| compound | symmetry | system | method | remark | surface energy [J/m2] |
|---|---|---|---|---|---|
| RuCo | R-3m | (11-20) facet, film 3.9 angstroms in thickness | SevenNet-0 (machine-learned potential) | not the ground state | 2.84 |
| FeB4 | Pnnm | (010) surface, 5.3 Å film | DFT (PBEsol) | doubtful | 4.06 |
| GaAl4Sb5 | Imm2 | (100) facet, film 8.7 angstroms in thickness | LAK | doubtful: it includes the strain energy of another functional's geometry | 0.65 |
| LiCu2F5 | Cmcm | (001) facet, film 4.9 angstroms in thickness | DFT (PBEsol) | - | 0.45 |